DFT results

Th4UO10 (R-3m) by r²SCAN+U → sizes of spin moments (with spin-orbit coupling, U) 1.63 μB, net spin moment (with spin-orbit coupling) 1.89 μB per formula unit
TiPt3Al2 (P-3m1) by r2SCAN → volume 15.0 Å³/atom